Computed values

| crystal | case | theory | remark | log10(θ) at adsorption-desorption equilibrium for the intact molecule, 250 °C, reactions ignored |
|---|---|---|---|---|
| a-SiO2 with a surface OH coverage of 4.1 per nm² | bis(ethylcyclopentadienyl)ruthenium adsorbed on a full inhibitor layer of butylphosphonic acid (bound by BuPO3H2 + OH* → PC4H10O3* + H2O; 3.4 per nm²), 1.45 nm² cell, gas at 10 Pa | transition-state theory on optB88-vdW//r2SCAN+rVV10 | not checked against measurements; one patch of a glass that a learned potential made; the slab has a lower form; with estimated vibrations | -5.1 |